Computed values

## monoclinic SrLiSbS3 in P2_1/c, no. 14
r2SCAN results
formation energy: -1.4 eV per atom

## orthorhombic La4O4TeS2 in Amm2, no. 38
r2SCAN results
formation energy: -3.1 eV per atom

## monoclinic Sc3BiS6 in P2_1/m, no. 11
r²SCAN+rVV10 results
formation energy: -1.7 eV per atom

## rhombohedral NbThC2 in R-3m, no. 166
r²SCAN+rVV10 results
formation energy: -0.4 eV per atom